First-principles data

Task: estimate the B3PW91 result for a strontium atom occupying a radium lattice site in radium hafnium oxide RaHfO₃ (space group Pm3̄m, #221) (1 out of 8).
Answer: computed maximum gap around the Fermi energy 5.469 eV and computed highest occupied to lowest unoccupied eigenvalue gap 5.469 eV

Q: What does HSE03 give for the titanium tantalum niobium carbide Ti₂TaNbC₄ (space group Pmmm, #47)?
A: The DOS within ~0.4 eV of E_F is 0.223 states/eV per atom.